At the DFT (PBEsol) level, Al substituting for Ga (site 1 of 2) in Ti8Ga4CN3 (P-3m1) (25% Al) shows an average DOS within approximately ±0.4 eV of the Fermi level of 0.422 states/eV per atom.